Computed values

At the HSE06+D3 level, InBiO4 [P2_1/c, no. 14] shows a calculated least direct gap of 1.36 eV, a calculated band gap with spin-orbit coupling of 1.39 eV, a density of 8.27 g/cm³ and an energy above competing phases of 37 meV/atom.

According to HSE06, Ag3AsS4 (silver thioarsenate) [Pmn2_1, no. 31] has a calculated least direct gap of 1.73 eV.

According to HSE06, CsTb2Ag3Se5 [Cmcm] (remark: 4f levels left out) has a calculated least direct gap of 2.06 eV and a calculated band gap with spin-orbit coupling of 2.00 eV.

At the HSE06 level, Y3LaO6 [Ia-3, no. 206] shows a calculated least direct gap of 5.56 eV, a density of 5.32 g/cm³ and an energy above competing phases of 26 meV/atom.

According to HSE06, VCu3O6 [Cmc2_1, no. 36] has a calculated least direct gap of 2.45 eV.

At the HSE06 level, AlCdSbS [Pna2_1, no. 33] shows a calculated least direct gap of 2.04 eV and a calculated band gap with spin-orbit coupling of 1.95 eV.

At the r2SCAN level, CdRb2O2 [Pbcn, no. 60] shows a calculated least direct gap of 1.87 eV.

According to HSE06, In2O(PO4) [P-1] has a calculated least direct gap of 3.72 eV.

According to r2SCAN, N6S5 (pentasulfur hexanitride) [C2/c, no. 15] has a calculated least direct gap of 2.50 eV.

According to HSE06, AlZnSbTe [P3m1, no. 156] has a calculated least direct gap of 1.51 eV and a calculated band gap with spin-orbit coupling of 1.29 eV.

According to HSEsol, Ge38Sb7PI8 [R3, no. 146] has a calculated least direct gap of 1.81 eV, a calculated band gap with spin-orbit coupling of 1.66 eV, a density of 6.17 g/cm³ and an energy above competing phases of 3 meV/atom.

According to HSE06, CdCN2 (cadmium cyanamide) [R-3m, no. 166] has a calculated least direct gap of 3.75 eV and a calculated band gap with spin-orbit coupling of 3.62 eV.